Calculated properties

With HSE06 on r²SCAN geometries, we obtain for an O atom (bonded to 2 In and 1 Ga; 1.96 Å from the defect) at an O vacancy (charge +2; the missing O was bonded to 1 In and 2 Ga; nearest metals Ga at 1.8 Å, Ga at 2.2 Å, In at 2.7 Å, Ga at 3.5 Å and Ga at 3.5 Å) in amorphous InGaO_x (In/Ga = 1/2) (remark: such values missed their lab check; a learned potential made the glass; includes a lasting rearrangement of the glass) a C_Q(¹⁷O) of 5.68 MHz.
With HSE06-D3(BJ)//r²SCAN+rVV10, we obtain for the reaction O-[C5H13O2Si]* + Mo(NtBu)2(NMe2)2 → O-Mo(NtBu)2(NMe2)* + [C5H13O2Si]NMe2 (Mo(NtBu)2(NMe2)2 = bis(tert-butylimido)bis(dimethylamido)molybdenum) at a full inhibitor layer of trimethoxy(propyl)silane (bound by Si(nPr)(OMe)3 + H* → SiC5H13O2* + CH4O; 2.8 per nm²), less one molecule per cell, on amorphous SiO2 with 4.1 OH per 100 Å² of surface (1.45 nm² cell) (remark: not checked against measurements; an unconfirmed saddle; one patch of a glass that a learned potential made; the slab has a lower form) a TS energy relative to separated reactants of 1.61 eV and an activation energy from the adsorbed state of 2.61 eV.
With ωB97M-V//ωB97X-D3(BJ), we obtain for the gas-phase oxidative addition IrCp(CO) + HCl → IrHCpCl(CO) (remark: this method missed its lab check on activation energies; strong spin-orbit coupling is left out) an enthalpy of activation at 298 K (triplet pathway, from separated reactants) of 20.7 kJ mol⁻¹.
With HSE06 hybrid DFT, we obtain for H_i diffusion in 4H-SiC (path: the lowest for long-range travel within one plane, charge +1) (remark: not checked against measurements) a migration energy of 0.58 eV.
Calculations on GaAs (F-43m) with C replacing 1.56% of the As atoms (3.4×10²⁰ cm⁻³) (periodic array of neutral dopants, at the undoped r2SCAN lattice, no spin-orbit coupling) with r2SCAN meta-GGA (remark: not checked against measurements) yield a band velocity at the Fermi surface normalized to the undoped band's (corrected for the dopant array's band folding) of 0.98, a spectral weight retained by the unfolded band at E_F of 99 %, a proportion of the band's wavefunction weight on C sites at E = E_F of 0.9 % and a contribution of the replaced host atom to the band at the Fermi surface before doping of 1.1 %.
Calculations on the aqueous equilibrium [Sb(OH)4(H2O)2]⁺ ⇌ [Sb(OH)5(H2O)] + H⁺ with ωB97M-V/SMD//B3LYP-D4 with no outer waters and a literature proton hydration energy (remark: this method missed its lab check; the method's mean absolute error on like measurements is 4.1 log units) yield an acid dissociation exponent at 25 °C of -6.5 and a ΔG° of reaction at 25 °C of -37.2 kJ mol⁻¹.
Calculations on hydrolytic Si–N scission by liquid H2O in a Si(NH2)3-NHSi(NH2)3 cluster representing silicon nitride (3 further explicit waters, in pure water, associative path) with ωB97M-V/C-PCM//B3LYP-D4 (remark: this method missed its lab check) yield a Gibbs energy change ΔG for forming the prereaction complex from the separated reactants at 25 °C of 18.8 kJ mol⁻¹, a ΔG of TS1 for Si-O bond formation at 25 °C with respect to the separate reactants of 76.1 kJ mol⁻¹, a G(first intermediate, adduct) − G(separated reactants) at 25 °C of 8.1 kJ mol⁻¹, a ΔG(TS2, 2 H transfers) vs. separated reactants at 25 °C of 44.4 kJ mol⁻¹, a free energy of intermediate 2 (an adduct) with respect to the isolated reactants at 25 °C of 24.9 kJ mol⁻¹ and a ΔG(TS3, Si–N cleavage) vs. separated reactants at 25 °C of 43.3 kJ mol⁻¹.
With r²SCAN with a full core hole, we obtain for an O atom (neighbours Ga at 1.90 Å (which has 6 O), In at 2.03 Å (4 O), In at 2.09 Å (6 O)) in InGaZnO4 in the amorphous phase (defect-free, quenched sample 4, 1 eV broadening, energy scale calibrated to ZnO's measured peak) (remark: not checked against measurements; a learned potential made the glass) a σ_peak (O K-edge absorption, 1st of 3 peaks) of 0.66 Mb, an O K-edge XAS peak cross-section (peak 2 of 3) of 0.90 Mb and an O K-edge absorption cross section at the 3rd of 3 peaks of 0.80 Mb.
Calculations on Cu-site Mg at the energy barrier top for 1/6[11-2] shear on (111) in Cu (Fm-3m, #225) with PBEsol on r²SCAN geometries (remark: not checked against measurements) yield a segregation energy at the site closest to the fault plane (negative = bound) of -0.079 eV.
With ωB97X-D3(BJ), we obtain for gaseous AlMe2(NH3) (name: amminedimethylaluminium) a distance from central Al to ligand C of 1.984 Å, an interatomic distance d(Al-N) of 2.100 Å, a C–Al–C valence angle of 116 deg and a C–Al–N valence angle of 98 deg.
With TASK on r²SCAN geometries, we obtain for 3C-SiC (space group F-43m) with 1.56% of the C atoms replaced by Sb (7.6×10²⁰ cm⁻³) (periodic array of neutral dopants, at the undoped r2SCAN lattice, no spin-orbit coupling) (remark: not checked against measurements) a dopant scattering strength for electrons 0.00 eV from the band edge at scattering vector 1.44 Å⁻¹, as rms matrix element times cell volume of 160 eV Å³.
Calculations on tetrakis(dimethylamido)hafnium adsorbed on a full inhibitor layer of methanesulfonic acid (bound by MeSO3H + NH2* → CH3SO3* + NH3; 3.4 per nm²), less one molecule per cell, on amorphous Si3N4 surface with 4.3 NH2 nm⁻² and 4.3 NH nm⁻² (1.16 nm² cell, gas at 10 Pa) with transition-state theory on optB88-vdW//r²SCAN+rVV10 (remark: not checked against measurements; one patch of a glass that a learned potential made; the slab has a lower form; with estimated vibrations) yield a log10(equilibrium coverage) of the molecularly adsorbed species at 250 °C, as a fraction of sites and with reactions neglected of -9.8.
Calculations on solid Ga(PMe3)H3 (molecular crystal, space group P21/m, 2 formula units per primitive cell) with PBE0-D4//rev-vdW-DF2 (remark: the same calculation in rev-vdW-DF2 missed its lab check on differences between like compounds; melting and decomposition are ignored; this method overstates metal-organics' vapor pressures, on average over tenfold) yield a common logarithm of the equilibrium vapor pressure in Pa at -25 °C of -2.1, a common logarithm of the equilibrium vapor pressure in Pa at 25 °C of 0.8, a common logarithm of the equilibrium vapor pressure in Pa at 75 °C of 2.9 and a subl. temp. (VP = 1 mmHg) of 328 K.
With optB88-vdW//rev-vdW-DF2, we obtain for the reaction Ru(EtCp)(dmpd)* → Ru(EtCp)* + dmpd* on Ru(0001) precovered with 5.0 O per nm² (1.59 nm² cell, dmpd: 2,4-dimethylpentadienyl) (remark: the same calculation in rev-vdW-DF2 missed its lab check on clean surfaces' barriers; the barrier may be too high, as the path starts above the reactants' lowest state; the path may rise further; only an estimate, as no saddle converged) a forward activation barrier from the adsorbed reactant of 2.19 eV and an apparent activation barrier, referenced to the gas-phase reactant of 0.45 eV.
Calculations on one H trapped in an O vacancy in amorphous Ga2O3 (mean over sites) with HSE06 hybrid DFT (remark: a learned potential made the glass; not checked against measurements; leaves out levels buried in the valence band, so may be too shallow) yield an occupied defect-state KS energy minus CBM energy, charge -1 of -1.99 eV.
Calculations on a slab model of the tetragonal Hf0.5Zr0.5O2 (110) surface (P42/nmc, free-standing, 7 cation layers) (indexed on a 3.6 × 3.6 × 5.2 Å cell, Hf and Zr in alternate planes, bare) with one-shot HSE06 on r²SCAN+rVV10 orbitals and geometries (remark: not checked against measurements; the film left that phase as it relaxed, and what it became depends on the search) yield a surface excess energy per unit area relative to the parent crystal, averaged over both sides of 1.108 J/m2 and a relative energy ΔE referenced to monoclinic P21/c bulk of 384.9 meV per cation.